Computed values

hybrid DFT (HSE06) gives SnZnCuNaSe₄ (#82) a formation energy of -0.66 eV per atom.

hybrid DFT (HSE06) gives CuNiRhHf (#47) a volume of 13.9 Å³ per atom.

DFT (LDA) predicts that GaIn₅P₄Sb₂ (#21) (uniaxially strained by +1% along [010], zero transverse strain) has an energy relative to the unstrained cell of 0.672 meV/atom and a uniaxial stress, positive in tension of 0.798 GPa.

DFT-PBEsol gives Pd2Cu3In (P-62m) a lowest optical phonon at the zone centre (negative if imaginary) of 80.13 cm⁻¹, a resistivity from phonons at 300 K (in the basal plane) of 5.346 μΩ cm, a resistivity from phonons at 300 K (along c) of 5.253 μΩ cm, an electron-phonon coupling constant λ of 0.233 and an electrons' mean free path at 300 K of 16.91 nm.

DFT (r2SCAN) gives YAgSe2 (P-421m) a lattice constant a of 6.780 Å, a lattice constant c of 4.282 Å, a density of 5.984 g/cm³, a mean distance to the nearest neighbour of 2.749 Å and a mean distance from Se to its 5 nearest neighbours of 2.813 Å. In experiments on YAgSe2 (orthorhombic, AgErSe2 type, P212121), the density is 5.79 g/cm³ (X-ray density).

rVV10 predicts that Ge₂SSe₂Te (#156) has a density of states within about 0.2 eV of the Fermi level of 0.547 states/eV per atom, an elastic constant C11 of 73.59 GPa, an elastic constant C12 of 56.91 GPa, an elastic constant C13 of 17.55 GPa, an elastic constant C33 of 32.48 GPa and an elastic constant C44 of -2.93 GPa.

TM predicts that TaHfLuO₆ (#102) has an electron effective mass of 1.56 electron masses.

r2SCAN+D3(BJ) gives TiHf₄S₆Se₄ (#156) a lattice constant a of 3.641 Å, a lattice constant c of 29.87 Å, a density of 6.149 g/cm³, a mean distance to the nearest neighbour of 2.551 Å, a shortest distance from Se to its first shell of neighbours of 2.597 Å and a longest distance from Se to its first shell of neighbours of 2.656 Å.

Hartree-Fock predicts that Ga₂Se₂S (#8) has a volume of 29.4 Å³ per atom.

hybrid DFT (HSE06) predicts that Ag₂MgSiSe₄ (#121) has a computed smallest direct gap of 1.835 eV.

DFT (r2SCAN) gives WVNbTi (#216) (at p = 3 GPa) a lowest optical phonon at the zone centre (negative if imaginary) of 168.7 cm⁻¹.

PET-MAD-S 1.6 (machine-learned potential) predicts that SrHfIr2Al (I-4m2) has a bulk modulus of 112 GPa.

DFT (r2SCAN) predicts that TiSc₄C₄ (#87) has a phonon-limited resistivity at 300 K of 84.1 μΩ cm.

DFT (r2SCAN) predicts that PdPtAuTa (#119) has a density of 17.75 g/cm³, a mean distance to the nearest neighbour of 2.783 Å, a lattice constant a of 3.936 Å, a lattice constant c of 8.205 Å and a mean distance from the Au site to its 12 nearest neighbours of 2.823 Å.

DFT (r2SCAN) predicts that Pb₂Cu₂ScCa (#164) has a lowest optical phonon at the zone centre (negative if imaginary) of 59.88 cm⁻¹.

rigid-ion Morse (force field) predicts that CaSc2ZrO6 (R3) (at 2.5 GPa) has a volume of 12.5 Å³ per atom.

DFT (r2SCAN) gives In₂Co₃Ge (#65) a volume of 13.9 Å³ per atom.

hybrid DFT (HSE06) gives AuBa₂As (#225) a computed smallest direct gap of 1.256 eV.

DFT-PBEsol gives GaAl₃Ca₂Te₈ (#6) a volume of 30.4 Å³ per atom.

hybrid DFT (HSE06) predicts that HfRh2Cu (P4/mmm) has a density of states within about 0.2 eV of the Fermi level of 0.445 states/eV per atom, a mean Fermi velocity of 5.003 10⁵ m/s, a shear modulus (Hill average) of 92.29 GPa, a Young's modulus (Hill average) of 240.5 GPa, an elastic constant C11 of 294.2 GPa and an elastic constant C12 of 139.5 GPa.

PBEsol+DMFT predicts that AlCuNi (#44) has a largest lasting moment of a d shell in the paramagnet of 0.066 μB, a largest instantaneous moment of a d shell of 0.941 μB and a mass enhancement of the quasiparticles of 1.210.

DFT (LDA) predicts that V₈MoNb₃ (#115) has a density of states within about 0.4 eV of the Fermi level of 1.184 states/eV per atom.

r2SCAN+SOC predicts that SnHfO₄ (#15) (-0.75% (100) biaxial strain) has a computed smallest direct gap of 4.117 eV.

HSE12 predicts that AlZr₂Sc (#123) has an elastic constant C33 of 133.4 GPa, an elastic constant C44 of 59.30 GPa, a Poisson's ratio (Hill average) of 0.304, a longitudinal speed of sound in a polycrystal of 5.357 km/s, a transverse speed of sound in a polycrystal of 2.845 km/s and an elastic Debye temperature of 343.0 K.